Cs2TiF4Cl2 (010) (space group #12), film thickness 3.4 Å by LDA (remark: doubtful: it includes the strain energy of another functional's geometry) → surface energy 0.21 J/m^2
TiWB2 (110) (space group #38), film thickness 6.6 Å by PET-MAD-S 1.6 (machine-learned potential) → surface energy 3.39 J/m^2
CrB-type niobium monoboride (100), film thickness 4.9 Å by r2SCAN+D3(BJ)-ATM → surface energy 4.24 J/m^2
Rh2AsSb (001) (space group #14), film thickness 11.5 Å by r²SCAN → surface energy 1.46 J/m^2